First-principles data

r²SCAN+rVV10 gives AlVO4 (space group R-3, #148) a density of 3.35 g/cm³, an energy above competing phases of 111 meV/atom and a cohesive energy of 6.13 eV/atom.